formula & functional & longest W-C bond length in the adsorbate [Å] & d(W–O) in the adsorbate [Å] \\
\hline
W(CO)3 adsorbed on W(110) & rev-vdW-DF2 & 2.48 & 2.11 \\